Calculated properties

formula & symmetry & case & theory & remark & result \\
\hline
theta-aluminum oxide & - & complex of an Al-site vacancy and F on the O site, lowest-energy configuration for each charge state & DD-r2SCAN & the supercell may bias an open shell's anisotropy; not checked against measurements & lowest principal elastic dipole moment at charge 0 (positive sign: defect expands the lattice) -11.5 eV; median of the three elastic dipole tensor eigenvalues for the defect with charge 0 (positive when the crystal tends to expand) 1.0 eV; largest eigenvalue of the defect force-dipole tensor at charge 0 (positive when the defect expands the lattice) 3.9 eV \\
4H-silicon carbide & - & Ir on the Si site, lowest-energy configuration for each charge state & r²SCAN & not checked against measurements & lowest principal elastic dipole moment at charge 0 (positive sign: defect expands the lattice) 6.3 eV; median of the three elastic dipole tensor eigenvalues for the defect with charge 0 (positive when the crystal tends to expand) 6.3 eV; largest eigenvalue of the defect force-dipole tensor at charge 0 (positive when the defect expands the lattice) 13.3 eV \\
diamond cubic silicon & Fd-3m & Co at an interstitial site, in the lowest-lying minimum on its diffusion path & GGA-PBEsol & a rival form or path lies close; the same calculation in r2SCAN missed its lab check & lowest principal elastic dipole moment at charge 0 (positive sign: defect expands the lattice) -2.0 eV; median of the three elastic dipole tensor eigenvalues for the defect with charge 0 (positive when the crystal tends to expand) -0.9 eV; largest eigenvalue of the defect force-dipole tensor at charge 0 (positive when the defect expands the lattice) -0.9 eV \\
monoclinic gallium(III) oxide & - & complex of a Ga-site vacancy and F on the O site, lowest-energy configuration for each charge state & HSE & not checked against measurements & minimum principal component of the elastic dipole tensor, charge state -2, Fermi level at the valence band maximum (positive for expansion) -15.2 eV; middle of the three eigenvalues of the elastic dipole P, charge state q = -2, Fermi level pinned at the VBM, P > 0 for expansion 4.0 eV; largest eigenvalue of the defect force-dipole tensor at charge -2, with the Fermi level at the valence band edge (positive when the defect expands the lattice) 8.2 eV \\
hafnia & Pca21 & complex of a native O interstitial and Ti on the Hf site, lowest-energy configuration for each charge state & DD-r2SCAN & not checked against measurements & lowest principal elastic dipole moment at charge 0 (positive sign: defect expands the lattice) 0.0 eV; median of the three elastic dipole tensor eigenvalues for the defect with charge 0 (positive when the crystal tends to expand) 5.6 eV; largest eigenvalue of the defect force-dipole tensor at charge 0 (positive when the defect expands the lattice) 9.5 eV \\
wurtzite AlN & P63mc & Mg on Al's site next to a vacancy of N, in its lowest form at each charge & DD-r2SCAN & not checked against measurements & lowest principal elastic dipole moment at charge 0 (positive sign: defect expands the lattice) 2.3 eV; median of the three elastic dipole tensor eigenvalues for the defect with charge 0 (positive when the crystal tends to expand) 4.1 eV; largest eigenvalue of the defect force-dipole tensor at charge 0 (positive when the defect expands the lattice) 4.9 eV \\
zircon (ZrSiO4) & - & complex of a Si-site vacancy and an O-site vacancy, lowest-energy configuration for each charge state & HSE & the supercell may bias an open shell's anisotropy; not checked against measurements & minimum principal component of the elastic dipole tensor, charge state -3, Fermi level at the valence band maximum (positive for expansion) 10.7 eV; middle of the three eigenvalues of the elastic dipole P, charge state q = -3, Fermi level pinned at the VBM, P > 0 for expansion 11.1 eV; largest eigenvalue of the defect force-dipole tensor at charge -3, with the Fermi level at the valence band edge (positive when the defect expands the lattice) 21.2 eV \\
IGZO & P2/m & complex of H at an interstitial site and a Ga-site vacancy, ordered cation sublattice, most stable configuration taken separately for each charge state & HSE & not checked against measurements & minimum principal component of the elastic dipole tensor, charge state -2, Fermi level at the valence band maximum (positive for expansion) -2.1 eV; middle of the three eigenvalues of the elastic dipole P, charge state q = -2, Fermi level pinned at the VBM, P > 0 for expansion 4.7 eV; largest eigenvalue of the defect force-dipole tensor at charge -2, with the Fermi level at the valence band edge (positive when the defect expands the lattice) 9.4 eV \\
bixbyite In2O3 & Ia-3 & N on O's site, in its lowest form at each charge & r²SCAN & the supercell may bias an open shell's anisotropy; not checked against measurements & lowest principal elastic dipole moment at charge 0 (positive sign: defect expands the lattice) 1.3 eV; median of the three elastic dipole tensor eigenvalues for the defect with charge 0 (positive when the crystal tends to expand) 1.9 eV; largest eigenvalue of the defect force-dipole tensor at charge 0 (positive when the defect expands the lattice) 4.3 eV \\
hexagonal gallium nitride & - & Ga antisite on the N site, lowest-energy configuration for each charge state & r²SCAN & not checked against measurements & minimum principal component of the elastic dipole tensor, charge state +1, Fermi level at the valence band maximum (positive for expansion) 20.8 eV; middle of the three eigenvalues of the elastic dipole P, charge state q = +1, Fermi level pinned at the VBM, P > 0 for expansion 22.6 eV; largest eigenvalue of the defect force-dipole tensor at charge +1, with the Fermi level at the valence band edge (positive when the defect expands the lattice) 22.6 eV \\
β-silicon nitride & P63/m & Ti at an interstitial site, lowest-energy configuration for each charge state & HSE & the supercell may bias an open shell's anisotropy; not checked against measurements & minimum principal component of the elastic dipole tensor, charge state +2, Fermi level at the valence band maximum (positive for expansion) 1.3 eV; middle of the three eigenvalues of the elastic dipole P, charge state q = +2, Fermi level pinned at the VBM, P > 0 for expansion 5.8 eV; largest eigenvalue of the defect force-dipole tensor at charge +2, with the Fermi level at the valence band edge (positive when the defect expands the lattice) 5.8 eV \\
tungsten & Im-3m & complex of the vacancy and substitutional Ag, in the lowest-lying minimum on its diffusion path & r²SCAN & the same calculation in PBEsol missed its lab check & lowest principal value of the force dipole tensor (positive when it dilates the crystal) -13.2 eV; middle principal value of the elastic dipole tensor Pij (positive = expands the crystal) -8.4 eV; largest eigenvalue of the defect force-dipole tensor (positive when the defect expands the lattice) -8.4 eV \\